First-principles data

crystal  space group  system  method  remark  result
Hf-Mn-Pd compound Hf3Mn2Pd  P4/mmm, #123  -  GGA-PBEsol  -  ΔH_f -0.37 eV per atom
ordered In0.25Ga0.75Se0.875S0.125  -  Br substituting for Se (site 1 of 7) in a sheet, substituted fraction x = 1/14  HSE06  doubtful: this method may have relaxed the cell to another structure than the given one  work function φ 4.32 eV
Sn2Ge2STe3  R3m  neutral Sn vacancy (3-fold site), 32-atom cell  LDA  -  theoretical widest gap in the density of states around E_F 0.486 eV; theoretical highest occupied to lowest unoccupied eigenvalue gap 0.000 eV
Bi3AsS6  Cmc2_1, #36  Sb substituting for S (next to 1 As and 3 Bi), substituted fraction x = 1/24  r2SCAN+D3(BJ)-ATM  -  total magnetic moment per cell 1 Bohr magnetons; maximum local spin moment 0.307 Bohr magnetons
Cs2GeBr6  Fm-3m  (110) surface, 15.1 Å film  HSE03  -  theoretical E_g^dir 2.011 eV
TiPd9Al2  P4/mmm  Pt substituting for Pd (site 3 of 4), 1 in 36  r²SCAN  -  energy of substitution -0.16 eV
ordered Sc1.5In0.5N  P6_3/mmc, #194  As substituting for N, substituted fraction x = 1/12  MACE-MPA-0 (machine-learned potential)  -  energy of substitution 2.87 eV
V-W-Mo compound VW5Mo6  Immm, #71  neutral missing Mo atom (next to 1 V and 7 W), simulation box of 24 atoms  HSE06  -  electronic density of states near the Fermi level (within about 0.4 eV) 0.402 states/eV per atom
GaAlSb2  I-42d  (110) surface, 8.7 Å film  HISS+SOC  -  electron affinity χ 3.89 eV
Hf-Ru-Al compound Hf3Ru4Al  R-3m, #166  neutral Al on the Hf site (14-fold site), simulation box of 32 atoms  r²SCAN  -  electronic density of states near the Fermi level (within about 0.4 eV) 0.442 states/eV per atom
Cr-Co compound CrCo2  Cmcm, #63  (010) facet, 12.8 Å thin film  r²SCAN  doubtful  work function φ 4.86 eV
AuSbTe  C2/c, #15  (110) facet, 12.6 Å thin film  GGA-PBEsol  -  surface energy per unit area 0.31 J m⁻²